Calculated properties

At the r2SCAN+rVV10 level, Cu2SnTeSe2 (Cmc21) shows a density of 5.98 g/cm³, an energy above competing phases of 41 meV/atom and a cohesive energy of 3.52 eV/atom.
According to HSE06 hybrid DFT, ErCuO2 (R-3m) has a density of 7.32 g/cm³ and an energy above competing phases of -10 meV/atom.
According to r2SCAN meta-GGA, Cu3Ag2 (I4/mmm) has a density of 9.78 g/cm³, an energy above competing phases of 69 meV/atom, a cohesive energy of 3.42 eV/atom and a states at Fermi level of 0.28 per eV per atom.
According to r2SCAN+rVV10, CuMg2AlSe4 (I-42m) has a density of 4.00 g/cm³, an energy above competing phases of 29 meV/atom and a cohesive energy of 3.87 eV/atom.
According to r2SCAN+rVV10, Ca2Ti3O8 (C2/m) has a density of 3.69 g/cm³, an energy above competing phases of 19 meV/atom and a cohesive energy of 6.69 eV/atom.
According to r2SCAN meta-GGA, Sr2MnZn2As2O2 (I4/mmm) has a density of 5.67 g/cm³, an energy above competing phases of 10 meV/atom, a cohesive energy of 3.91 eV/atom and a states at Fermi level of 0.06 per eV per atom.
At the r2SCAN+rVV10 level, MgTiIn2 (P4/mmm) shows a density of 6.25 g/cm³, an energy above competing phases of -5 meV/atom, a cohesive energy of 3.23 eV/atom and a states at Fermi level of 0.23 per eV per atom.
According to r2SCAN meta-GGA, PtCuGa4 (P4/mmm) has a density of 8.93 g/cm³, an energy above competing phases of -2 meV/atom, a cohesive energy of 3.85 eV/atom and a states at Fermi level of 0.33 per eV per atom.
At the r2SCAN+rVV10 level, KCu2Se2 (I4/mmm) shows a density of 5.15 g/cm³, an energy above competing phases of -28 meV/atom, a cohesive energy of 3.56 eV/atom and a states at Fermi level of 0.50 per eV per atom.
At the r2SCAN+rVV10 level, PbYCuS3 (Pnma) shows a density of 5.90 g/cm³, an energy above competing phases of -12 meV/atom and a cohesive energy of 4.79 eV/atom. In the lab, PbYCuS3 (orthorhombic) shows a density of 5.818 g/cm³ (calculated from X-ray cell).
According to r2SCAN meta-GGA, NbNiAs2 (Pnma) has a density of 8.11 g/cm³, an energy above competing phases of 1 meV/atom, a cohesive energy of 4.74 eV/atom and a states at Fermi level of 0.38 per eV per atom.
According to r2SCAN meta-GGA, Rh2InTe (P21/c) has a density of 9.85 g/cm³, an energy above competing phases of 41 meV/atom, a cohesive energy of 4.29 eV/atom and a states at Fermi level of 0.30 per eV per atom.
At the r2SCAN meta-GGA level, Hf3ZnO (Cmcm) shows a density of 12.72 g/cm³, an energy above competing phases of 30 meV/atom, a cohesive energy of 5.97 eV/atom and a states at Fermi level of 0.50 per eV per atom.
According to r2SCAN+rVV10, HgZn2S3 (Cmc21) has a density of 5.59 g/cm³, an energy above competing phases of 17 meV/atom and a cohesive energy of 2.94 eV/atom.
At the r2SCAN meta-GGA level, TiTa5C3 (C2/m) shows a density of 13.18 g/cm³, an energy above competing phases of 115 meV/atom, a cohesive energy of 8.07 eV/atom and a states at Fermi level of 0.42 per eV per atom.
According to r2SCAN meta-GGA, Th2IrAu (Fm-3m) has a density of 14.68 g/cm³, a cohesive energy of 6.26 eV/atom and a states at Fermi level of 1.005 per eV per atom.
According to r2SCAN meta-GGA, Sc3Ir2 (P-3m1) has a density of 8.85 g/cm³, an energy above competing phases of 31 meV/atom, a cohesive energy of 6.20 eV/atom and a states at Fermi level of 0.68 per eV per atom.
According to r2SCAN meta-GGA, AuIrSe4 (P2/m) has a density of 8.82 g/cm³, an energy above competing phases of -41 meV/atom and a cohesive energy of 3.74 eV/atom.
According to r2SCAN meta-GGA, hafnium disulfate (Pnma) has a density of 4.82 g/cm³, an energy above competing phases of -108 meV/atom and a cohesive energy of 5.24 eV/atom.
According to r2SCAN+U, AgMn(PO4)2 (P21/c) has a density of 4.22 g/cm³ and an energy above competing phases of 14 meV/atom.
According to r2SCAN meta-GGA, ErFeIr (Imma) has a density of 13.62 g/cm³, an energy above competing phases of 9 meV/atom and a states at Fermi level of 0.52 per eV per atom.
At the r2SCAN meta-GGA level, Sr2Hf3O8 (C2/m) shows a density of 7.07 g/cm³, an energy above competing phases of 69 meV/atom and a cohesive energy of 7.11 eV/atom.
At the r2SCAN meta-GGA level, Sc3Te2Se2 (C2/m) shows a density of 5.10 g/cm³, an energy above competing phases of 19 meV/atom, a cohesive energy of 4.78 eV/atom and a states at Fermi level of 0.33 per eV per atom.
According to r2SCAN meta-GGA, Ag2CdSiTeSe3 (Cm) has a density of 5.53 g/cm³, an energy above competing phases of 51 meV/atom and a cohesive energy of 3.04 eV/atom.